DFT results

Q: What does TM give for a neutral Ge vacancy (next to 4 Ni and 4 Pt) in Pt3Ni3Ge4 (Amm2) (30-atom cell, from the pure elements) (remark: doubtful: it includes the strain energy of another functional's geometry)?
A: The defect formation energy is 2.4 eV.

Task: estimate the EAM (force field) result for rhombohedral Ni-Ag-Cu compound NiAgCu₂ (No. 160).
Answer: volume per atom 13 Å³/atom

Task: estimate the DFT-HSE06 result for the (11-20) surface of GaAlP2 (R-3m) (5.8 Å film).
Answer: valence band maximum below the vacuum level 5.4 eV

Q: What does DFT (LDA) give for the (110) face of tetragonal Mg-Nb-Zn compound MgNbZn₂ (No. 123) (6.2 Å thin film) (remark: doubtful: it includes the strain energy of another functional's geometry)?
A: The specific surface energy is 1.7 J/m^2.

Task: estimate the DFT (LDA) result for the (11-20) surface of YNiAl4Ge2 (R-3m) (10.2 Å film).
Answer: electron work function 4.2 eV

Task: estimate the DFT-PBEsol result for hexagonal Ti₂GeN (No. 194).
Answer: electronic DOS in a window of about ±0.4 eV centered on the Fermi energy 0.512 states/eV per atom, VRH shear modulus G 97.22 GPa, VRH Young's modulus 247.4 GPa, elastic stiffness constant C11 273.6 GPa, elastic stiffness constant C12 123.5 GPa and elastic stiffness constant C13 130.9 GPa

Q: What does DFT-PBEsol give for the (110) face of cubic Rh-Ni-Al compound Rh₂NiAl (No. 225) (10.4 Å thin film)?
A: The electronic DOS in a window of about ±0.2 eV centered on the Fermi energy is 1.119 states/eV per atom, the DOS spin polarization near EF is -30.35 % and the largest single-site spin moment (m_max) is 0.853 Bohr magnetons.

Task: estimate the DFT-r2SCAN result for a neutral In self-interstitial in monoclinic Ca-In compound Ca₅In₂ (No. 15) (cell size N_atoms = 28).
Answer: electronic DOS in a window of about ±0.4 eV centered on the Fermi energy 0.455 states/eV per atom

Task: estimate the DFT-HSE06 result for the (101̄0) face of hexagonal Sr-Al compound SrAl (No. 194) (3.9 Å thin film) (remark: doubtful).
Answer: electronic DOS in a window of about ±0.2 eV centered on the Fermi energy 0.829 states/eV per atom

Q: What does PET-OMat-S (machine-learned potential) give for monoclinic tungsten boride W₄B₃ (No. 12)?
A: The E_form is -0.2 eV per atom.

Task: estimate the DFT-PBEsol result for CaV2B6 (Immm).
Answer: electronic DOS in a window of about ±0.4 eV centered on the Fermi energy 0.295 states/eV per atom, VRH shear modulus G 170.9 GPa, VRH Young's modulus 402.8 GPa, frequency of the highest optical mode at Γ in the computed cell 892.2 cm^-1, Poisson's ratio from the Hill-averaged bulk and shear moduli 0.178 and longitudinal sound velocity vl (polycrystalline) 10.43 km s⁻¹

Task: estimate the DFT-HSE06 result for tetragonal ordered Sr₂PtCd₃Al₀.₅Ga₃.₅ (No. 121).
Answer: calculated E_gap 0.0 eV

Q: What does DFT-HSE06 give for the (010) face of orthorhombic magnesium mercury zinc sulfide MgHgZnS₃ (No. 44) (8.0 Å thin film)?
A: The calculated smallest direct gap is 2.536 eV.

Task: estimate the PBEsol+DMFT result for a neutral S vacancy (site 1 of 4) in W3VS4Se4 (P3m1) (36-atom cell).
Answer: largest paramagnetic-state d-shell local moment at long times 0.530 Bohr magnetons and largest unscreened (instantaneous) d-shell local moment 1.845 Bohr magnetons

Q: What does DFT-PBEsol give for a Pd substitutional on Cu in stannite-type ZnCu₂GeTe₄ (doped with 25% palladium)?
A: The calculated energy separation between the highest filled and lowest empty states is 0.000 eV.

Q: What does PET-OMat-S (machine-learned potential) give for Sc2Co2RhSn2 (Cm)?
A: The volume per atom is 17 Å³/atom.